At the r2SCAN, from the optical spectrum level, orthorhombic scandium palladium silicide ScPdSi (space group Pnma) shows an intraband plasma energy ħω_p of 3.18 eV.

At the r2SCAN, from the optical spectrum level, orthorhombic Y-Sn compound YSn2 (space group Cmmm) shows an intraband plasma energy ħω_p of 3.66 eV.

At the r2SCAN, from the optical spectrum level, tetragonal scandium bismuth telluride Sc5Bi4Te (space group I4/m) shows an intraband plasma energy ħω_p of 3.05 eV.

According to r2SCAN, from the optical spectrum, hexagonal Ca-Ni-Cu compound CaNi2Cu3 (space group P6/mmm) has an intraband plasma energy ħω_p of 4.54 eV.